Computed values

- SiO2 (space group P6322), -1% uniaxial strain along [1-100]: HSE06 mean transverse strain -0.078 %
- Zn4O3S (space group I-42m), +1.6% uniaxial strain along [110]: HSE06 mean transverse strain -0.541 %
- Rh4NiCu (space group P3m1), -1.6% [0001] uniaxial strain: PBEsol mean transverse strain 0.477 %
- HfSiC2 (space group R3m), +2.25% [0001] uniaxial strain: r²SCAN mean transverse strain -0.503 %
- Y2SnC (space group P6_3/mmc), -3.6% [11-20] uniaxial strain: r²SCAN mean transverse strain 0.772 %
- TaCu5 (space group P-62m), +3% [0001] uniaxial strain: r²SCAN mean transverse strain -0.582 %
- Mg4Sc5Ni (space group P4/mmm), +2% uniaxial strain along [001]: r²SCAN mean transverse strain -0.665 %
- Sn2ZrS4Te2 (space group P-3m1), -0.75% [11-20] uniaxial strain: r²SCAN+rVV10 mean transverse strain 0.239 %
- LaGa2 (space group P6/mmm), +2% uniaxial strain along [1-100]: r²SCAN mean transverse strain -0.393 %
- CdZrN2 (space group I4_1/amd), +1% [001] uniaxial strain: HSE06 mean transverse strain -0.264 %
- NaCu2VS4 (space group P-42m), +1.2% uniaxial strain along [110]: HSE06 mean transverse strain -0.318 %
- V5S4 (space group I4/m), -0.5% [001] uniaxial strain: r²SCAN mean transverse strain 0.100 %
- Hf2ZrNbS8 (space group P3m1), -0.8% [1-100] uniaxial strain: r²SCAN+D3(BJ) mean transverse strain 0.149 %
- 1T-TiSe2, +0.75% [1-100] uniaxial strain: r²SCAN+D3(BJ) mean transverse strain -0.182 %
- Rb3Cs3Cd6AsP5 (space group P31m), -2.25% [1-100] uniaxial strain: HSE06 mean transverse strain 0.564 %
- Zr2InN (space group P63/mmc), +0.5% uniaxial strain along [0001]: r²SCAN mean transverse strain -0.154 %
- Au7Ni2 (space group P-31m), -1% [1-100] uniaxial strain: r²SCAN mean transverse strain 0.420 %
- CrPt2Cd (space group P4/mmm), -1.2% uniaxial strain along [110]: r²SCAN mean transverse strain 0.424 %
- YRh2P2 (space group P4/nmm), +2% [001] uniaxial strain: r²SCAN mean transverse strain -0.755 %
- Ti7In4 (space group R-3m), +0.5% [0001] uniaxial strain: PBEsol mean transverse strain -0.112 %
- Pb4SnS3Se2 (space group I4/mmm), +1% [110] uniaxial strain: HSE06 mean transverse strain -0.092 %
- Sc5Ge3 (space group P63/mcm), +0.8% uniaxial strain along [1-100]: r²SCAN mean transverse strain -0.158 %
- Zr3O (space group R-3c), +2.25% [11-20] uniaxial strain: r²SCAN mean transverse strain -0.704 %
- Ba2Mg4GaSn3 (space group P-4m2), +1.5% uniaxial strain along [001]: r²SCAN mean transverse strain -0.449 %
- stannite-type Cu2CdSnTe4, +1% [110] uniaxial strain: r²SCAN mean transverse strain -0.298 %
- MgHf2Pt4Zn (space group R-3m), +2.4% [0001] uniaxial strain: r²SCAN mean transverse strain -0.883 %
- CuTa2O6 (space group P4_2/mnm), -4.5% [110] uniaxial strain: r²SCAN mean transverse strain 1.335 %
- AlB2-type ZrB2 (space group P6/mmm), -1% uniaxial strain along [1-100]: r²SCAN mean transverse strain 0.149 %
- ZrSnS4 (space group P-4m2), -2% [001] uniaxial strain: HSE06 mean transverse strain 0.601 %
- tetragonal SrHfO3, +0.75% [110] uniaxial strain: HSE06 mean transverse strain -0.129 %
- Sr3TiFe2O9 (space group P4/mmm), +1.6% [110] uniaxial strain: r²SCAN mean transverse strain -0.374 %
- ordered Ge1.5Si1.5N4 (space group R3), +3% [0001] uniaxial strain: HSE06 mean transverse strain -0.567 %